Computed values

According to BEEF-vdW, a neutral Ni monovacancy (site 3 of 3) in PdNi3Se6 (space group R3) (supercell size: 30 atoms) has a density of states within about 0.4 eV of the Fermi level of 0.597 states/eV per atom.

According to r2SCAN+D4, a neutral Al monovacancy (6-fold site) in Ba4SrGaAl5 (space group P-6m2) (supercell size: 33 atoms) has a density of states within about 0.4 eV of the Fermi level of 0.643 states/eV per atom.

At the HSE06 level, EuC2 (space group I4/mmm) shows a density of states within about 0.4 eV of the Fermi level of 0.379 states/eV per atom, a spin polarisation near the Fermi level of 82.38 % and a largest spin moment on one atom of 6.676 μB.

According to HSE06, Zn on the Ag site in Ag2Cu3Al8 (space group Cmmm) (substituted fraction x = 1/4) has a density of states within about 0.4 eV of the Fermi level of 0.234 states/eV per atom.

At the HISS level, I on the Te site (12-fold site) in keithconnite (Pd20Te7) (substituted fraction x = 1/14) shows a density of states within about 0.4 eV of the Fermi level of 0.298 states/eV per atom.

According to r2SCAN, Mo on the Fe site (site 1 of 4) in MnFe4PdNi4 (space group P4mm) (12.5% Mo substitution) has a density of states within about 0.4 eV of the Fermi level of 0.704 states/eV per atom, a spin polarisation near the Fermi level of -32.62 %, a net spin moment of the cell of 32.49 μB and a largest spin moment on one atom of 3.822 μB.

According to r2SCAN, Ni4Cu2Ag2In3Sn (space group Imm2) has a density of states within about 0.4 eV of the Fermi level of 0.436 states/eV per atom and an energy of mixing from Ni2CuAgIn2 and Ni2CuAgSn2 in the Amm2 structure of -12.15 meV/atom.

At the HSE12s level, Pb on the In site in Zr2Pd2Ag2InAl (space group P-4m2) (substituted fraction x = 1/4) shows a density of states within about 0.4 eV of the Fermi level of 0.302 states/eV per atom.

At the HISS level, Ag on the Cu site in YbCuPbSe3 (space group Cmcm) (substituted fraction x = 1/6) shows a density of states within about 0.4 eV of the Fermi level of 0.557 states/eV per atom.

At the HISS level, La2AgSi3 (space group P-6m2) shows a density of states within about 0.4 eV of the Fermi level of 0.376 states/eV per atom.

At the r2SCAN+SOC level, Hg on the Al site (8-fold site) in BaGa4Al3 (space group P4/mmm) (substituted fraction x = 1/12) shows a density of states within about 0.4 eV of the Fermi level of 0.275 states/eV per atom.

According to r2SCAN+SOC, V substituting for Ge in Hf2Ge (space group I4/mcm) (1 in 8) has a density of states within about 0.4 eV of the Fermi level of 0.671 states/eV per atom.

At the v2-sregTM level, a neutral Se monovacancy (site 5 of 8) in Hf4ZrSe8Te2 (space group P3m1) (supercell size: 45 atoms) shows a density of states within about 0.4 eV of the Fermi level of 0.299 states/eV per atom.

According to rVV10, Li6Zn5Sn (space group Immm) has a density of states within about 0.4 eV of the Fermi level of 0.266 states/eV per atom.

According to PBEsol, a neutral C monovacancy (site 1 of 2) in Zr4VC2N3 (space group Imm2) (supercell size: 30 atoms) has a density of states within about 0.4 eV of the Fermi level of 0.372 states/eV per atom.

At the r2SCAN level, a neutral Nb vacancy in Ba4ScNb3O12 (space group Im-3m) (40-atom cell) shows a density of states within about 0.4 eV of the Fermi level of 0.169 states/eV per atom.